Simulation summary

Q: What does B2GP-PLYP-D3(BJ)//ωB97X-D3(BJ) give for the reaction MoCl2Br2(g) + e⁻ → MoClBr2⁺(g) + Cl⁻(g) + e⁻ (remark: not checked against measurements)?
A: The thermodynamic energy threshold E_thr at 0 K is 8.63 eV.

Task: estimate the ωB97X-D3(BJ) result for gaseous Ni(iPr-amd) (name: (N,N'-diisopropylacetamidinato)nickel).
Answer: ZPE 6.670 eV

Q: What does r2SCAN+rVV10 give for the reaction O-H* + Ru(C6H6)(chd) → O-Ru(C6H6)(chd·H)* (Ru(C6H6)(chd) = (benzene)(1,3-cyclohexadiene)ruthenium) on methylated a-SiO2 (SiOCH model) with 2.8 Si-CH3 and 1.4 OH per nm² (in-plane cell area 1.45 nm²) (remark: one patch of a glass that a learned potential made; the slab may have a lower form)?
A: The transition-state Bader charge of the reacting O atom is -1.58 e, the transition-state Bader charge of the reacting H atom is 0.12 e, the transition-state Bader charge of the reacting Ru atom is 0.84 e and the transition-state Bader charge of the reacting C atom is -0.05 e.

Task: estimate the PBEsol on HSE06 geometries result for the (Ge_{Al}–H_{i}) defect complex in sapphire (Al2O3) (charge +1, spin 1/2, about C1 symmetry, nucleus: O with 3 Al at 1.85 to 1.99 Å and 1 Ge at 1.93 Å, 1.93 Å from the atom with the most spin) (remark: this charge is never the stable one).
Answer: isotropic ¹⁷O hyperfine constant A_iso -129 MHz, anisotropic ¹⁷O hyperfine coupling constant b (A∥ = a + 2b) -19.3 MHz and spin-up minus spin-down electron count in the atom's Voronoi cell 0.122 electrons

Task: estimate the r2SCAN on r2SCAN+rVV10 geometries result for Gd in place of Hf at the 180° domain wall on (100) in polar orthorhombic (Pca21) Hf0.5Zr0.5O2 (with the tetragonal pattern kept and the polar layers in register, cations ordered in planes that alternate along c, charge -1, defect at (0, 0, 0) of the non-polar parent's cell, one defect per 51 Å² of wall) (remark: not checked against measurements; the two domains differ here, though by symmetry they shouldn't; the fixed cell favours places midway through a step; uncorrected for its images' field, which can attract the wall).
Answer: defect-to-DW binding energy (positive means attraction) -0.014 eV

Q: What does r²SCAN give for cation-codoped polar orthorhombic HfO2 containing Y (6.25% of cation sites) and Ta (6.25% of cation sites) ((001)-oriented film, ε = 0% (biaxial), one Hf28Y2Ta2O64 special quasirandom structure, monodomain, x1 along the long cell axis, x3 along P referenced to fluorite) (remark: not checked against measurements)?
A: The stiffness tensor element c11 is 370 GPa, the stiffness tensor element c22 is 407 GPa, the stiffness tensor element c33 is 399 GPa, the stiffness tensor element c23 is 131 GPa, the stiffness tensor element c13 is 108 GPa and the stiffness tensor element c12 is 142 GPa.

Q: What does HSE06 on r2SCAN geometries give for an O atom (bonded to 1 Ga and 3 Zn at 1.89 to 2.18 Å) in amorphous Ga-Zn oxide (Ga:Zn = 1:1) (defect-free, quenched sample 1) (remark: such values missed their lab check; a learned potential made the glass)?
A: The ¹⁷O C_Q is 3.73 MHz.

Q: What does harmonic transition-state theory on RPBE//rev-vdW-DF2 give for the reaction Ir(acac)* → Ir(CH3C(O)CHC(CH2)O)* + H* on Al/Ir-terminated IrAl(110) (acac: acetylacetonate)?
A: The log10 of the rate constant of the forward reaction in s⁻¹ at 200 °C is 7.4, the log10 of the rate constant of the forward reaction in s⁻¹ at 300 °C is 8.3, the log10 of the rate constant of the forward reaction in s⁻¹ at 400 °C is 8.9 and the log10 k_b (s⁻¹ per site, unit coverages) at 300 °C is 5.6.

Task: estimate the r2SCAN+rVV10 result for a single Rh adatom at an Si-substituted B-type step of Rh(111), with every second edge atom replaced by Si (remark: this method missed its lab check on metal adatoms; the slab's magnetism may be an artefact; the added element's arrangement is assumed).
Answer: adsorption energy at the step foot, relative to the free atom (negative = bound) -5.347 eV

Task: estimate the HSE06 on r2SCAN geometries result for an O atom (bonded to 2 Ga and 1 Zn; 3.27 Å from the defect) at interstitial H (charge -1; as a hydroxyl; nearest metals Ga at 2.4 Å, In at 2.4 Å, Ga at 2.6 Å, Ga at 2.7 Å and Ga at 3.3 Å) in a-In–Ga–Zn–O with cation ratio In:Ga:Zn = 1:4:1 (remark: such values missed their lab check; a learned potential made the glass; metals trap two of the electrons, and in HSE06 such forms are almost never as stable as charge +1; includes a lasting rearrangement of the glass).
Answer: ¹⁷O C_Q 6.41 MHz

Q: What does PBEsol give for hexagonal wurtzite Al0.75Sc0.25N with a cation-site Zn fraction of 8.33% and an anion-site O fraction of 8.33% (fully relaxed, single Al32Sc12Zn4N44O4 SQS) (remark: the same calculation in r2SCAN+rVV10 missed its lab check)?
A: The ε_∞,⊥ is 5.21 and the out-of-plane optical dielectric constant (parallel to c) is 5.45.

Task: estimate the ωB97M-V//ωB97X-D3(BJ) result for the gas-phase ion-pair formation e⁻ + SiFClBr → SiFBr⁺ + Cl⁻ + e⁻ (remark: not checked against measurements).
Answer: thermodynamic energy threshold E_thr at 0 K 8.93 eV

Q: What does rev-vdW-DF2 with HSE06 band edges give for the Ge_{La} defect in cubic La2O3 (Wyckoff site 8a, coordination number 6 with O ligands, mean distance 2.45 Å, each chemical potential equal to the energy per atom of the pure element) (remark: not checked against measurements)?
A: The defect formation enthalpy with the Fermi energy at midgap is 6.20 eV and the lowest-formation-energy charge state at midgap is 1 e.

Task: estimate the r2SCAN+rVV10 result for the etch step (*N)2(*NH)Si(OH) + HCl(g) → (*N)2(*NH)SiCl + H2O(g) (HCl replacing OH) on β-Si3N4(0001) with 6.0 OH and 6.0 NH per nm² (1.50 nm² cell) (remark: one edge is a state of the slab's back; the surface is metastable, as it has a lower form).
Answer: E_LUMO of the reacted slab (E_vac = 0, any gas product removed) -1.95 eV

Task: estimate the HSE06-D3(BJ)//r2SCAN+rVV10 result for the etch step (*Si)SiF3 + *Si-F → *Si + *Si + SiF4(g) (SiF4 leaving, with a neighbour's F; once the site has reacted with 2 F2) on Si(100)-(2×1):F with one F on each dimer atom (1.18 nm² slab cell) (remark: not checked against measurements).
Answer: ΔE_rxn before desorption of the products 0.41 eV

Q: What does r²SCAN give for GaAs:Cd (F-43m, N_Cd = 6.9×10²⁰ cm⁻³, 3.12% of Ga sites) (periodically repeated neutral dopants, lattice constants fixed at the undoped r2SCAN values, no SOC) (remark: not checked against measurements)?
A: The VBM shift upon doping, with host-core alignment is 0.107 eV, the Bloch spectral weight of the VB edge is 94 %, the cadmium character of the valence band edge is 2.9 %, the doping-induced conduction band edge shift (aligned at the host cores) is 0.056 eV, the spectral weight P_Km(k) of the conduction band edge state is 94 % and the Cd contribution to the conduction band minimum is 0.3 %.

Task: estimate the ωB97M-V//r2SCAN+rVV10 result for the reaction SiCl2(g) + H* → SiHCl2* (insertion in a surface bond) at a surface Ge atom on Ge(001)-(2×1)-H surface (in-plane supercell area 2.56 nm²) (remark: not checked against measurements).
Answer: E_a (relative to the adsorbed state) 0.85 eV, E_TS relative to separated reactants 0.27 eV, barrier for the reverse reaction 2.28 eV and overall reaction barrier, maximum energy rise from any state to a subsequent state 0.85 eV

Q: What does LC-ωPBE-D3(BJ)/SMD//B3LYP-D4 give for the splitting of the germanium–hydrogen bond of Ge(SiH3)2F–H (a cluster mimicking SiGe) by solvent water (associative pathway in pure water, 3 extra explicit H2O) (remark: this method missed its lab check; no saddle was found, so a constrained structure stands in for it)?
A: The relative Gibbs energy of TS1 (Ge-O formation, 25 °C, separated reactants taken as zero) is 25.0 kJ/mol.

Task: estimate the RPBE//rev-vdW-DF2 result for the reaction CH2CC* → CHCC* + H* on Co/Si-terminated CoSi(100) (remark: not checked against measurements).
Answer: reaction energy relative to isolated adsorbed species, without coadsorbate interactions 0.35 eV

Q: What does RPBE//r2SCAN+rVV10 give for an inhibitor layer of trimethoxy(propyl)silane (bound by Si(nPr)(OMe)3 + H* → SiC5H13O2* + CH4O) on O-terminated TiN(111) with 1 ML O on the sites of the next N layer and H on 1/3 of the O atoms (in-plane cell area 1.62 nm²) (remark: r2SCAN+rVV10 missed its lab check on layers' densities and losses)?
A: The reaction energy per added molecule from 0 to 0.6 per nm² is 0.45 eV, the reaction energy per added molecule from 0.6 to 1.2 per nm² is 0.37 eV, the reaction energy per added molecule from 1.2 to 1.8 per nm² is 0.88 eV and the reaction energy per added molecule from 1.8 to 2.5 per nm² is 2.04 eV.

Task: estimate the harmonic transition-state theory on RPBE//rev-vdW-DF2 result for the reaction CHC* → CH* + C* on Si-terminated ZrSi2(021) (axes c < a < b).
Answer: log10 of the rate constant of the forward reaction in s⁻¹ at 200 °C 0.8, log10 of the rate constant of the forward reaction in s⁻¹ at 300 °C 2.9, log10 of the rate constant of the forward reaction in s⁻¹ at 400 °C 4.5 and log10 k_b (s⁻¹ per site, unit coverages) at 300 °C -3.6

Task: estimate the ωB97X-D3(BJ) result for gaseous GaHCl⁺ (singlet, cation of: chlorohydridogallium).
Answer: ZPE 0.228 eV

Q: What does r2SCAN+rVV10 give for a full inhibitor layer of (dimethylamino)trimethylsilane (bound by SiMe3(NMe2) + H* → SiC3H9* + C2H7N) on native copper oxide modeled as Cu2O(100) with 5.6 bridging OH nm⁻² (lateral cell area 1.43 nm², 2.8 molecules per square nanometre)?
A: The mean d_Si-O at the adsorbate-surface interface is 1.66 Å, the mean net Bader charge of the largest adsorbed fragment per molecule is 0.82 e and the change in the cell's dipole moment from the uninhibited surface (positive if its positive end points outward) is 0.26 e Å.

Q: What does PBE0-D3(BJ)//ωB97X-D3(BJ) give for the gas-phase dissociation GeCl2(SMe2) → GeCl2 + Me2S (remark: not checked against measurements)?
A: The bond dissociation energy (BDE) at 0 K is 0.90 eV.